Computed values

Calculations on TlMnGaF6 in P312 with HSE06 yield a maximum absolute local magnetic moment on Mn (atomic-sphere integration) of 4.29 μ_B.

Calculations on RbFeBr4 in P2_1/m with HSE06 yield a maximum absolute local magnetic moment on Fe (atomic-sphere integration) of 3.93 μ_B and a maximum absolute local magnetic moment on Br (atomic-sphere integration) of 0.14 μ_B.